We ran r2SCAN+rVV10 on the RuB2(100) (Pmmn)/Ta2N(0001) (P-31m) interface, lattice match 2 and found that its work of separation W_sep is 5.47 J/m², its shortest nearest-neighbour distance across the interface is 2.25 Å and its contact potential difference Φ(RuB2) − Φ(Ta2N) is 0.247 eV. We ran r2SCAN+rVV10 on Cmcm V2B3(010) on I4/mmm Ba2ZrS4(101), fit 2 (remark: this method failed a lab check: work of separation) and found that its work of separation W_sep is 2.09 J/m². When Os solute in Al at 700 K is calculated with r2SCAN meta-GGA, the ΔG_seg (bulk → GB) is -0.486 eV, the strongest segregation energy is -0.595 eV and the solute misfit volume is -7.95 Å³. When Fm-3m VN(100) on P63/mmc SrIn2P2(0001) is calculated with r2SCAN+rVV10 with HSE06 band edges (remark: this method failed a lab check: a barrier's change between two metals on one substrate), the n-type barrier height is 0.917 eV and the p-type barrier height is 0.0855 eV. We ran r2SCAN meta-GGA on body-centered cubic vanadium and found that its crystallographic density Dx is 6.38 g/cm^3, its ΔE vs. competing phases is 0 meV per atom, its E_coh per atom is 4.67 eV per atom and its density of states at the Fermi level is 1.67 per eV per atom. Experiment gives V (Im-3m) a density of 6 g/cm³ (bc cubic, 293 K) and a cohesive energy of 514.2 kJ/mol (enthalpy of atomisation). When Ca2AsI [R-3m] is calculated with r2SCAN+rVV10, the net magnetic moment μ is 0.0 μ_B/atom. When the Mg2GeO4(111) (Fd-3m)/Ba4Ta2O9(0001) (P6_3/m) interface is calculated with r2SCAN+rVV10 with HSE06 band edges, the VBO (Mg2GeO4 − Ba4Ta2O9) is 0.369 eV and the CBO (Mg2GeO4 − Ba4Ta2O9) is 0.0181 eV. When the GaAs(110) (F-43m)/SrS(100) (Fm-3m) interface is calculated with r2SCAN+rVV10 with HSE06 band edges, the VBO (GaAs − SrS) is 1.24 eV and the CBO (GaAs − SrS) is -0.869 eV. We ran HSE06 hybrid DFT on Ca4As2O [I-42d] (carriers: holes) and found that its smallest eigenvalue of the HSE06 hole effective mass tensor is 0.42 m0, its largest principal hole effective mass (HSE06) is 6.30 m0, its assured hole density-of-states effective mass (HSE06) is 1.75 m0, its p-type Fermi surface complexity factor calculated with the HSE06 hybrid functional is 2.5, its assured hole complexity factor calculated with the HSE06 hybrid functional is 2.3 and its minimum same-k energy spacing between the topmost valence band and the next near the valence band maximum in HSE06 is 0.00 eV. When the Ag3PO4(100) (P-43n)/SiSe2(010) (Ibam) interface is calculated with r2SCAN+rVV10, the work of separation W_sep is 0.540 J/m², the shortest nearest-neighbour distance across the interface is 2.65 Å and the interface dipole is 0.990 eV. When R32 Ni3S2(10-11) on Fd-3m LaMg2(110), fit 4 is calculated with r2SCAN+rVV10, the work of separation W_sep is 2.32 J/m², the shortest nearest-neighbour distance across the interface is 2.43 Å and the contact potential difference Φ(Ni3S2) − Φ(LaMg2) is 1.21 eV. We ran r2SCAN meta-GGA on an amorphous SiO2/HfO2 stack with an oxide layer whose cations are 50% lutetium and 50% yttrium (remark: a learned potential made the glass) and found that its thickness gain is 2.51 Å and its energy per cation with respect to the bulk crystalline oxide is 0.069 eV. We ran HSE06+SOC on the GaAs0.25P0.75–In0.3125Al0.6875P heterointerface grown on AlP0.75Sb0.25(001) and found that its CBO (In0.3125Al0.6875P − GaAs0.25P0.75) is -0.161 eV, its VBO (GaAs0.25P0.75 − In0.3125Al0.6875P) is 0.587 eV, its calculated band gap of GaAs0.25P0.75 is 1.68 eV and its calculated band gap of In0.3125Al0.6875P is 2.11 eV. We ran r2SCAN+rVV10 on the WB2(0001) (P6_3/mmc)/MgSiN2(120) (Pna2_1) interface, lattice match 2 (remark: this method failed a lab check: work of separation) and found that its work of separation W_sep is 3.38 J/m². When the HfS2(0001) (P-3m1)/Cu2ZnSiS4(010) (Pmn2_1) interface is calculated with r2SCAN+rVV10, the work of separation W_sep is 0.341 J/m², the shortest nearest-neighbour distance across the interface is 2.40 Å and the interface dipole is 0.146 eV. When the KBr(001)/Cu(111) interface is calculated with r2SCAN+rVV10 with HSE06 band edges, the n-type barrier height is 2.36 eV. We ran r2SCAN+rVV10 on the NbSe3(001) (P2_1/m)/Sc2Te3(001) (Fddd) interface and found that its shortest nearest-neighbour distance across the interface is 2.65 Å and its interface dipole is -0.0351 eV. When the GaN(11-20) (P6_3mc)/CdO(100) (Fm-3m) interface, lattice match 2 is calculated with r2SCAN+rVV10 with HSE06 band edges, the VBO (GaN − CdO) is 0.687 eV and the CBO (GaN − CdO) is 3.01 eV. When P63/mmc Mg(10-10) on P63mc ZnO(10-10) is calculated with r2SCAN+rVV10 with HSE06 band edges (remark: this method failed a lab check: a barrier's change between two metals on one substrate), the n-type barrier height is 0.140 eV and the p-type barrier height is 2.38 eV. We ran HSE06+MBD-FI (on r2SCAN+rVV10's structures) on TiTe5 (titanium telluride) [Cmcm] (scheme: MBD-FI, parts: layers) and found that its exfoliation energy at the HSE06+MBD-FI level is 16.1 meV Å⁻². When amorphous Hf0.6Y0.4O1.8 on top of GaN is calculated with r2SCAN with hybrid band edges (remark: a learned potential made the glass), the valence-edge offset (barrier for holes from GaN into Hf0.6Y0.4O1.8) is 1.42 eV. When P-6m2 MoP(10-10) on R-3m LaCuO2(01-12) is calculated with r2SCAN+rVV10 with HSE06 band edges (remark: this method failed a lab check: a barrier's change between two metals on one substrate), the n-type barrier height is 3.05 eV and the p-type barrier height is 0.771 eV. When the NiO(100) (Fm-3m)/LaAsTe(001) (Pnma) interface is calculated with r2SCAN+rVV10 with HSE06 band edges, the VBO (NiO − LaAsTe) is -2.21 eV and the CBO (NiO − LaAsTe) is 1.96 eV. We ran r2SCAN+rVV10 on the Au(100) (Fm-3m)/Ho2O3(110) (Ia-3) interface (remark: this method failed a lab check: work of separation) and found that its work of separation W_sep is 1.11 J/m².